Computed values

glassy ZnSnO3, reaction Zn-O + H2O → Zn-OH + H-O of one molecule with one Zn-O bond, at one 1.98 Å bond picked for a low product, with the attacked Zn bonded to 5 O, and the leaving O to 2 Zn and 2 Sn at angles of 94°, 102° and 108° to the bond, in the product
functional: r2SCAN+rVV10
remark: a learned potential made the glass; other bonds change too; the attacked bond doesn't fully break
Bader charge on the attacked Zn atom: 1.34 e
net Bader charge on the departing O: -1.33 e
net Bader charge on the reacting molecule's O: -1.30 e
Bader effective charge of the H atom that undergoes transfer: 0.64 e

Ru2Al3 (I4/mmm), Ga migration by the vacancy mechanism, on Ru's site, paired with a vacancy of Ru
functional: r2SCAN meta-GGA
gallium Bader net charge in the minimum-energy state: -0.89 e
magnetic moment of Ga in the lowest-energy state: 0 μ_B
defect relaxation volume in the ground state: 2.9 Å3
minimum Ga-Al distance in the ground state: 2.64 angstrom
minimum Ga-Ru distance in the ground state: 2.71 angstrom

gas-phase reaction WF6 + CH3CH2OH → W(CH3CH2O)F5 + HF
functional: ωB97M-V//ωB97X-D3(BJ)
Eckart tunneling correction factor for the highest transition state at 100 °C: 1.1
Eckart tunneling correction factor for the highest transition state at 200 °C: 1.1
Eckart tunneling correction factor for the highest transition state at 300 °C: 1
Eckart tunneling correction factor for the highest transition state at 400 °C: 1

gaseous InCp3, name: tris(cyclopentadienyl)indium
functional: PBE0-D3(BJ)//ωB97X-D3(BJ)
remark: not checked against measurements
ionization energy without geometry relaxation: 7.67 eV
adiabatic ionization energy: 7.32 eV
adiabatic electron affinity (AEA) for forming the rearranged anion: 1.37 eV
vertical detachment energy of the rearranged anion: 2.05 eV

Σ11 (113)[1-10] symmetric tilt grain boundary in fluorite NiSi2, pulled along its normal at 0 K with the lateral lattice held, 42-site bicrystal 3.8 Å across at its narrowest with boundaries 12 Å apart, 450 eV cutoff, strain counted from the clean bicrystal's length, tension positive
functional: RPBE
remark: a rearranged structure's, as it has already given way in part
normal stress at 13.5% strain: 16.1 GPa
normal stress at 14.25% strain: 16.2 GPa

Ni/Si-terminated NiSi(010) with one Ni atom 1.6 Å below the surface replaced by Ge, axes b < a < c, Ge relaxes off the site
functional: RPBE on rescaled rev-vdW-DF2 geometries
remark: the same calculation in rev-vdW-DF2 missed its lab check on pure metals; metastable, as a structure with a displaced host atom lies lower
ΔE for host + Ge(s) → host with Ge replacing one Ni + Ni(s, ferromagnetic): 2.25 eV
E_segr from a like site at 5.0 Å depth to this site (negative if exothermic): -0.81 eV

Rh(C2H4)2(acac) adsorbed on Rh(111) precovered with 5.1 C2H5 per nm², 1.57 nm² cell, acac: acetylacetonate
functional: RPBE//rev-vdW-DF2
remark: the same calculation in rev-vdW-DF2 missed its lab check on clean surfaces; it may split as it lands; it binds differently on the clean surface
weakening of adsorption relative to the clean surface (positive if weaker): -0.08 eV

CH3OH/Ru(10-15) precovered with dmbd at a density of 1.2 nm⁻², 1.69 nm² cell, dmbd: 2,3-dimethylbutadiene
functional: optB88-vdW//rev-vdW-DF2
remark: the same calculation in rev-vdW-DF2 missed its lab check on clean surfaces; the clean surface's cell may differ in width
weakening of adsorption relative to the clean surface (positive if weaker): 0.05 eV

ZrC (Fm-3m), solute Ni atoms, rich limits set by the pure elements or spontaneous vacancies, ignoring other compounds
functional: RPBE on r2SCAN geometries
remark: the same calculation in r2SCAN missed its lab check; this route is in doubt
equilibrium activation energy for diffusion by the Zr vacancy mechanism, relative to its most stable site (Zr-rich limit): 11.13 eV
activation energy for Zr-vacancy-mediated diffusion at equilibrium under C-rich conditions, referenced to the most stable site: 8.51 eV

A-type La2O3, silicon atom occupying a lanthanum lattice site neighboring an yttrium atom occupying a lanthanum lattice site, charge 0, spin 1/2, about Cs symmetry
functional: r2SCAN on HSE06 geometries
remark: this charge is never the stable one
combined contribution of all lanthanum atoms to the net spin magnetisation: 0.44 electrons
combined contribution of all oxygen atoms to the net spin magnetisation: 0.43 electrons
combined contribution of all silicon atoms to the net spin magnetisation: 0.00 electrons
combined contribution of all yttrium atoms to the net spin magnetisation: 0.12 electrons

Ga3AlP4 (P-43m), titanium atom occupying a gallium lattice site, an ordered alloy, with the pure elements as reservoirs
functional: rev-vdW-DF2 with HSE06 band edges
remark: not checked against measurements
formation energy with the Fermi level at midgap: 0.68 eV
lowest-formation-energy charge state at midgap: 0.00 e

non-crystalline In–Ga–Zn oxide with [In]:[Ga]:[Zn] = 10:1:1, O atom (bonded to 4 In; to 3 In without the defect; 3.80 Å from the defect) at an O vacancy with one H 2.1 Å away (charge -1; as H on metal; the missing O was bonded to 3 In and 1 Zn; the metals nearest to the vacant site are In at 1.6 Å, In at 1.8 Å, Zn at 2.4 Å, In at 2.8 Å and In at 3.5 Å)
functional: LAK on r2SCAN geometries
remark: such values missed their lab check; a learned potential made the glass; it may ionize in a larger cell; metals trap two of the electrons, and in HSE06 such forms are almost never as stable as charge +1
¹⁷O C_Q: 2.49 MHz

an O vacancy with added N near the interface of amorphous Al2O3 on amorphous InGa3Zn2O8, 1.2 Å into the amorphous Al2O3 from interface 1
functional: TASK
remark: one site in one model; shallow levels aren't counted; the passivant doesn't stay bonded at the defect; includes a wider rearrangement of the stack; a charge that is stable in HSE06 wasn't tried in r2SCAN
stable defect charge at EF − EV = 0, with EV that of a-InGa3Zn2O8: 4 e

gaseous TePh2, name: diphenyltellurium
functional: ωB97X-D3(BJ)
Te Hirshfeld charge: 0.11 e
Hirshfeld charge on each phenyl ligand: -0.05 e

Si dangling bond (backed by three N) after F addition, near the interface of Si3N4 on the polar faces of GaN, 1.0 Å into the amorphous Si3N4 from interface 2, the N face, (000-1), of GaN against Si3N4
functional: HSE06 hybrid DFT
remark: one site in one model; the glass itself may hold the carrier; a lower structure may be missing; involves a charge at which the stack's own anions bond to each other; the carrier is trapped on other atoms nearby; this method missed its lab check
+2/+1 trap level above the GaN valence band edge: 0.32 eV

H-precovered AlN(0001), reaction site excepted, reaction GaCl(g) + NH2* → NH(GaHCl)* (insertion in a surface bond) at a surface Al atom, H on three top atoms in four, a neighbouring Al bears H, 1.00 nm² cell
functional: r2SCAN+rVV10
remark: not checked against measurements; a lower path may exist; other bonds change too; the surface rearranged as it relaxed
reverse barrier: 2.00 eV

Ti(CH3)Cl* → Ti(CH3)* + Cl* over Al-terminated Al3Ti(110) in the presence of 5.7 Al(CH3) per nm², 1.4 nm² cell
functional: optB88-vdW//rev-vdW-DF2
remark: the same calculation in rev-vdW-DF2 missed its lab check on clean surfaces' barriers; the layer has a lower arrangement that the search missed; the barrier may be too high, as the path starts above the reactants' lowest state; the layer rearranges into a higher form than its reference, and a lower one may exist; the search may have missed a lower arrangement of the layer
forward barrier Ea,fwd, referenced to the adsorbed reactant: 0.84 eV
coverage-induced shift of the transition-state energy from its clean-surface value, both relative to the gas phase: -0.26 eV

TiSi2 (Fddd), dissolved Y, rich limits set by the pure elements or spontaneous vacancies, ignoring other compounds
functional: r2SCAN meta-GGA
remark: this method missed its lab check; this route is in doubt
equilibrium activation energy for diffusion by the Ti vacancy mechanism, relative to its most stable site (Ti-rich limit): 8.32 eV
activation energy for Ti-vacancy-mediated diffusion at equilibrium under Si-rich conditions, referenced to the most stable site: 5.92 eV

β-Si3N4(0001) with 6.0 NH2 and 6.0 NH per nm², reaction N-H* + N-AlMe(OiPr)* → (N)2Al(OiPr)* + CH4 (later ligand exchange; following N-H* + AlMe2(OiPr) → N-AlMe(OiPr)* + CH4; the grafted Al is bonded to one N and two NH2 of the surface), 1.50 nm² cell
functional: r2SCAN+rVV10
calculated initial band gap Eg of the thin slab with its surface states: 3.82 eV

W-O bond breaking by OH⁻(aq) in WO3 modeled as a WO2(OH)-OWO2OH cluster, 2 further explicit waters, etchant at 1 mol/L, hydrolysis
functional: PBE0-D3(BJ)/SMD//B3LYP-D4
remark: this method missed its lab check; rough, as its top isn't a saddle; the metal has fewer neighbors than in many solids, so may react far more easily than its film; the metal may hold too few waters; ωB97M-V's barriers on metals are below measured ones; forms with a further bridge, which can be much lower, were left out
Gibbs energy of activation at 25 °C taken as the largest increase from the reactants or any preceding minimum: 28.8 kJ/mol
log10 of the Eyring rate constant per bond (s⁻¹) at 25 °C and 1 M etchant: 7.8

reaction MoO2Br2* + Si* → MoO2Br* + SiBr* on Si-terminated Mo3Si(110) precovered with 11.8 O per nm², 1.35 nm² cell
functional: harmonic transition-state theory on optB88-vdW//rev-vdW-DF2
remark: the same calculation in rev-vdW-DF2 missed its lab check on clean surfaces' barriers; the surface itself rearranges; the layer rearranges into a higher form than its reference, and a lower one may exist; the layer has a lower arrangement that the search missed; the barrier may be too low, as DFT didn't follow the whole path; DFT didn't follow the whole path
log10 of the forward rate constant in s⁻¹ at 200 °C, per site at unit coverages: -4.7
log10 of the forward rate constant in s⁻¹ at 300 °C, per site at unit coverages: -1.6
log10 of the forward rate constant in s⁻¹ at 400 °C, per site at unit coverages: 0.7

Al(CH3CH(CH2)CH3)2Cl adsorbed on Al/Cu-terminated η2-CuAl(001) (axes b < c < a)
functional: r2SCAN+rVV10//rev-vdW-DF2
remark: the same calculation in rev-vdW-DF2 missed its lab check
adsorption energy E_ads (negative = bound): -2.08 eV
ΔE_form (ref. Al(s), CH4(g), HCl(g), H2(g)): 2.54 eV

gaseous Os(OH)4, name: tetrahydroxoosmium
functional: G0W0@ωB97X-D3(BJ)//ωB97X-D3(BJ)
remark: not checked against measurements; a ground state's spin is unsure
ionisation energy of occupied level 13, counted from the highest, degenerate levels grouped: 15.1 eV
ionisation energy of occupied level 14, counted from the highest, degenerate levels grouped: 15.8 eV
ionisation energy of occupied level 15, counted from the highest, degenerate levels grouped: 16.2 eV
ionisation energy of occupied level 16, counted from the highest, degenerate levels grouped: 17.1 eV
ionisation energy of occupied level 17, counted from the highest, degenerate levels grouped: 17.4 eV
ionisation energy of occupied level 18, counted from the highest, degenerate levels grouped: 19.0 eV

the aqueous cleavage of the W-N bond of WO2(OH)-NHWO2OH (a cluster model of the oxidised surface of a nitride of W) by OH⁻, 3 further explicit waters, etchant at 1 mol/L, hydrolysis
functional: ωB97M-V/SMD//B3LYP-D4
remark: this method missed its lab check; includes the metal's uptake of water; the metal may hold too few waters; forms with a further bridge, which can be much lower, were left out
ΔGRC relative to isolated reactants (T = 25 °C): -117.8 kJ/mol
Gibbs free energy of activation for W–N bond cleavage at 25 °C relative to the separated reactants: -103.3 kJ/mol
Gibbs free energy of the product complex relative to the separated reactants at 25 °C: -180.3 kJ/mol

amorphous In-Ga-Zn oxide (In:Ga:Zn = 1:4:1), O atom (bonded to 2 In and 1 Ga; 3.11 Å from the defect) at an O vacancy (charge +2; the missing O was bonded to 2 Ga and 1 Zn; nearest metals Ga at 2.0 Å, Ga at 2.3 Å, Ga at 2.6 Å, Zn at 2.7 Å and In at 3.4 Å)
functional: HSE06 on r2SCAN geometries
remark: such values missed their lab check; a learned potential made the glass; includes a lasting rearrangement of the glass
¹⁷O C_Q: 6.73 MHz

gaseous InS, name: indium monosulfide
functional: binary-encounter-Bethe (BEB) theory on G0W0 levels//ωB97X-D3(BJ)
remark: not checked against measurements
total ionisation cross section σ_ion for 70 eV electrons: 9.17 Å²
total ionisation cross section σ_ion for 100 eV electrons: 8.57 Å²
total ionisation cross section σ_ion for 200 eV electrons: 6.59 Å²
total ionisation cross section σ_ion for 500 eV electrons: 3.88 Å²
total ionisation cross section σ_ion for 1000 eV electrons: 2.37 Å²

amorphous Ga-Zn-O with Ga:Zn = 2:1, Zn atom (bonded to 4 O; 3.83 Å from the defect) at interstitial H (charge +1; as a hydroxyl; nearest metals Ga at 2.4 Å, Zn at 2.5 Å, Zn at 2.6 Å, Ga at 2.8 Å and Ga at 3.1 Å)
functional: HSE06 on r2SCAN geometries
remark: such values missed their lab check; a learned potential made the glass
C_Q (e²qQ/h) of ⁶⁷Zn: -15.2 MHz

CH3CNHCH3(a) → CH3CNHCH2(a) + H(a) on CoSi2(110)-Co/Si
functional: harmonic transition-state theory on optB88-vdW//rev-vdW-DF2
remark: the same calculation in rev-vdW-DF2 missed its lab check on barriers
log10(k1/s⁻¹), forward step, T = 200 °C: 4.5
log10(k1/s⁻¹), forward step, T = 300 °C: 5.9
log10(k1/s⁻¹), forward step, T = 400 °C: 7.0
lg(k_rev/s⁻¹) at 300 °C, site-normalised, unit coverages: 5.7

HfO2:Y (Pca2₁, 12.5% cation-site substitution, 3.12% of O sites vacant for charge balance), (111) film at -2% biaxial strain, one quasi-random Hf28Y4O62 cell, single domain, axis 1 the long one and 3 along the polarization as counted from fluorite
functional: r2SCAN+rVV10
remark: not checked against measurements
piezoelectric coefficient e33: -1.07 C/m2
piezoelectric coefficient e31: -0.36 C/m2
piezoelectric coefficient e32: -1.03 C/m2
piezoelectric coefficient e15: 0.16 C/m2
piezoelectric coefficient e24: 0.66 C/m2

β-Ga2O3 (C2/m), N on O's site next to interstitial Li, charge +1, spin 1/2, on the O site with 3 Ga at a mean 1.87 Å, about C1 symmetry, nucleus: O with 3 Ga at 1.84 to 1.96 Å, 2.69 Å from the atom with the most spin
functional: r2SCAN on HSE06 geometries
¹⁷O nuclear quadrupole coupling e²Qq/h: 5.40 MHz
site spin magnetisation (Voronoi-cell integration): 0.059 electrons

a free-standing (101) film of 6 cation layers cut from tetragonal (P42/nmc) Hf0.5Zr0.5O2, indexed on a 3.6 × 3.6 × 5.2 Å cell, Hf and Zr in alternate planes, bare, doped with 1 La for Hf and 1 F for O per 45 Å² cell, dopants in the second cation layer
functional: r2SCAN+rVV10
remark: not checked against measurements; includes a move of the F to the surface
mean change on doping in the bond vectors of cation layer 1, counted from the face near the dopants: 0.45 angstrom
mean change on doping in the bond vectors of cation layer 2, counted from the face near the dopants: 0.40 angstrom
mean change on doping in the bond vectors of cation layer 3, counted from the face near the dopants: 0.13 angstrom
mean change on doping in the bond vectors of cation layer 4, counted from the face near the dopants: 0.06 angstrom
mean change on doping in the bond vectors of cation layer 5, counted from the face near the dopants: 0.03 angstrom
mean change on doping in the bond vectors of cation layer 6, counted from the face near the dopants: 0.03 angstrom

the reaction MoH2Cp2* → MoH2(Cp)* + (Cp)* on Mo(110) precovered with 6.8 O per nm², 1.75 nm² cell
functional: optB88-vdW//rev-vdW-DF2
remark: the same calculation in rev-vdW-DF2 missed its lab check on clean surfaces' barriers; the clean surface was searched harder than the layer
coverage-induced shift of the transition-state energy from its clean-surface value, both relative to the gas phase: 0.67 eV